DFT results

r2SCAN+rVV10 predicts that SrCa$_2$BiN (P4/mmm) has a Bader volume averaged over Sr sites of 19.0 Å³, a Bader volume averaged over Ca sites of 14.9 Å³, a Bader volume averaged over Bi sites of 54.4 Å³ and a Bader volume averaged over N sites of 20.8 Å³.